Calculated properties

## BiAuTe₂ (space group R3̄m)
r2SCAN+rVV10 shifted to the HSE06 gap results
theoretical onset above band gap: 0.37 eV
onset of direct absorption at 10 per μm: 1.92 eV
direct absorption at 589 nm: 21 per μm
efficiency of an ideal solar cell 0.5 μm thick by direct absorption: 20.9 %

## AgAsSe2 (space group P3m1)
r2SCAN shifted to the HSE06 gap + spin-orbit coupling results
theoretical onset above band gap: 0.10 eV
onset of direct absorption at 10 per μm: 1.20 eV
direct absorption at 589 nm: 39 per μm
efficiency of an ideal solar cell 0.5 μm thick by direct absorption: 10.0 %

## La₁₀Bi₈O₂₇ (space group P1)
r2SCAN shifted to the HSE06 gap results
theoretical onset above band gap: 1.05 eV
onset of direct absorption at 10 per μm: 4.17 eV
direct absorption at 589 nm: 0.00 per μm
efficiency of an ideal solar cell 0.5 μm thick by direct absorption: 4.0 %

## HgPoI (space group C2/m)
r2SCAN+rVV10 shifted to the HSE06 gap results
theoretical onset above band gap: 0.28 eV
onset of direct absorption at 10 per μm: 1.74 eV
direct absorption at 589 nm: 15 per μm
efficiency of an ideal solar cell 0.5 μm thick by direct absorption: 19.7 %

## LaMn₂CmO₆ (space group Pmc2₁)
r2SCAN+U shifted to the HSE06 gap results
theoretical onset above band gap: 0.99 eV
onset of direct absorption at 10 per μm: 2.76 eV
direct absorption at 589 nm: 0.064 per μm
efficiency of an ideal solar cell 0.5 μm thick by direct absorption: 8.3 %

## C₈H₁₆Au₂N₈Ni (space group C2/m)
r2SCAN+rVV10 shifted to the HSE06 gap results
theoretical onset above band gap: 0.43 eV
onset of direct absorption at 10 per μm: 3.52 eV
direct absorption at 589 nm: 0.00 per μm
efficiency of an ideal solar cell 0.5 μm thick by direct absorption: 4.5 %

## PdIrF₆ (space group R3̄)
r2SCAN shifted to the HSE06 gap results
theoretical onset above band gap: 0.08 eV
onset of direct absorption at 10 per μm: 2.93 eV
direct absorption at 589 nm: 5.5 per μm
efficiency of an ideal solar cell 0.5 μm thick by direct absorption: 18.4 %

## C12H13CuN3O6 (space group P-1)
r2SCAN+rVV10 shifted to the HSE06 gap results
theoretical onset above band gap: 0.19 eV
onset of direct absorption at 10 per μm: 2.61 eV
direct absorption at 589 nm: 0.00 per μm
efficiency of an ideal solar cell 0.5 μm thick by direct absorption: 9.8 %